[r²SCAN] MgZn6O7 (#160): cell parameter a = 3.222 angstrom, cell length c = 55.13 angstrom, density = 5.313 g/cm^3, nearest-neighbor distance averaged over all atoms = 1.970 angstrom
[HSE06] HfFeNiSi2 (#119) (remark: without LO-TO splitting): highest optical phonon frequency at Γ = 536 1/cm
[PBEsol] Na4RaP2 (#166), -2% axial strain in the [1-100] direction: mean atomic volume = 25 Å³ per atom
[r²SCAN] ZrTiCu (#123): density of states within about 0.2 eV of the Fermi energy = 0.557 states/eV per atom, unscreened plasma energy averaged over polarisation directions = 2.999 eV, ωp (basal plane) = 3.331 eV, ħω_p,c = 2.188 eV, direction-averaged ρλ = 19.35 10⁻¹⁶ Ω m², (ρλ)_ab = 15.54 10⁻¹⁶ Ω m²